Simulation summary

The (010) surface of InGaPAs (Cm) (4.1 Å film) was studied in PET-OMat-S+D3(BJ) (machine-learned potential), where its specific surface energy equals 0.61 J/m².
A (11-20)-oriented surface of In₃NPAs (P3m1) (8.0 Å thick) was studied in MACE-MPA-0 (machine-learned potential), where its specific surface energy equals 0.34 J/m².
Within RPBE, a (110)-oriented surface of ZnMg₃S₄ (P4/mmm) (5.1 Å thick) (remark: doubtful: it includes the strain energy of another functional's geometry) is found to have a specific surface energy of 0.18 J/m².
A (111)-oriented surface of Al₂Pd (Fm-3m) (17.2 Å thick) was studied in GGA-PBEsol (remark: doubtful: it includes the strain energy of another functional's geometry), where its specific surface energy equals 1.20 J/m².
A (0001)-oriented surface of hexagonal chromium disilicide (6.3 Å thick) was studied in LAK (remark: doubtful: it includes the strain energy of another functional's geometry), where its specific surface energy equals 1.92 J/m².
In the lab, HfC (phase not stated) shows a mean surface energy of 1.825 J/m² (1773 K, multiphase equilibrium). A (110)-oriented surface of rock-salt hafnium carbide (Fm-3m) (13.0 Å thick) was studied in DFT-LDA (remark: doubtful: it includes the strain energy of another functional's geometry), where its specific surface energy equals 4.07 J/m².
The (11-20) surface of CrSi (P63/mmc) (6.2 Å film) was studied in DFT-LDA (remark: doubtful: it includes the strain energy of another functional's geometry), where its specific surface energy equals 0.43 J/m².
A (0001)-oriented surface of corundum-type gallium oxide (6.8 Å thick) was studied in GGA-PBE, where its specific surface energy equals 0.81 J/m².
A (110)-oriented surface of PtZrSi (F-43m) (4.3 Å thick) was studied in DFT-LDA (remark: doubtful: it includes the strain energy of another functional's geometry), where its specific surface energy equals 2.18 J/m².
A (11-20)-oriented surface of NiFe (P-6m2) (6.3 Å thick) was studied in vdW-DF-C09 (remark: doubtful: it includes the strain energy of another functional's geometry), where its specific surface energy equals 3.08 J/m².
Within PET-OMat-S (machine-learned potential), a (10-10)-oriented surface of wurtzite gallium nitride (8.4 Å thick) is found to have a specific surface energy of 1.57 J/m².
A (11-20)-oriented surface of ZnMgSSe (R3m) (4.0 Å thick) was studied in GGA-PBE, where its specific surface energy equals 0.29 J/m².
Within r²SCAN, a (10-10)-oriented surface of Al₄NiIr₂Ru (R-3m) (6.0 Å thick) (remark: doubtful: it includes the strain energy of another functional's geometry) is found to have a specific surface energy of 2.49 J/m².
A (001)-oriented surface of rock-salt aluminum nitride (18.2 Å thick) was studied in r²SCAN, where its specific surface energy equals 1.55 J/m².
A (0001)-oriented surface of Lu (lutetium) (P6₃/mmc) (5.5 Å thick) was studied in GGA-PBE, where its specific surface energy equals 1.09 J/m².
Within MACE-MPA-0 (machine-learned potential), a (010)-oriented surface of CuCoSi₂ (Pmn2₁) (5.2 Å thick) is found to have a specific surface energy of 1.64 J/m².
A (001)-oriented surface of anticotunnite cesium selenide (16.0 Å thick) was studied in CHGNet 0.3.0 (machine-learned potential), where its specific surface energy equals 0.06 J/m².
Within GGA-PBE, a (010)-oriented surface of Mo₄W (Fmmm) (6.7 Å thick) (remark: doubtful: it includes the strain energy of another functional's geometry) is found to have a specific surface energy of 3.04 J/m².
A (111)-oriented surface of L12 AlZr₃ (10.0 Å thick) was studied in EAM (force field), where its specific surface energy equals 1.19 J/m².
The (010) surface of Ba3Zn2As4 (C2/m) (9.0 Å film) was studied in optB86b-vdW (remark: doubtful: it includes the strain energy of another functional's geometry), where its specific surface energy equals 0.80 J/m².
Within MACE-MPA-0 (machine-learned potential), the (11-20) surface of Ti2CoCuSb2 (R3m) (4.2 Å film) is found to have a specific surface energy of 1.18 J/m².
A (10-10)-oriented surface of hcp ruthenium (14.1 Å thick) was studied in PW91 (remark: doubtful: it includes the strain energy of another functional's geometry), where its specific surface energy equals 2.97 J/m².
Within r²SCAN, a (10-10)-oriented surface of ZrS (zirconium monosulfide) (P6₃/mmc) (8.7 Å thick) is found to have a specific surface energy of 1.28 J/m².
Within rigid-ion Morse (force field), a (100)-oriented surface of SnGeO₄ (Cmmm) (12.9 Å thick) is found to have a specific surface energy of 2.10 J/m².